Calculated properties

A Cl atom (in Cl3MoO; bonded to Mo; one of 2 alike) of reacted MoOCl4 (split into Cl3MoO (on Ir and O) and Cl (on Ir)) on (2×2)-O_fcc/Ir(111) at θ_O = 0.25 (coverage 0.98 per nm²) was studied in r2SCAN+rVV10 (remark: other products may be lower), where its r(Cl-Mo) equals 2.27 Å and its height above the topmost non-hydrogen atom of the adsorbate-free surface equals 2.5 Å.